{"formula": "rhombohedral ordered MnHf0.5Zr0.5O3", "sg": "R3, No. 146", "xc": "DFT-r2SCAN", "volume per atom [A^3/atom]": 12.0}
{"formula": "monoclinic RbMo2Br4Cl3", "sg": "C2, No. 5", "xc": "r²SCAN+U", "E_form [eV/atom]": -1.26}
{"formula": "monoclinic Na2PbSnO4", "sg": "P2/c, No. 13", "xc": "DFT-HSE06", "computed Eg^dir [eV]": 3.32}
{"formula": "MgAgSb", "sg": "F-43m", "xc": "DFT-HSE06", "computed Eg^dir [eV]": 0.92}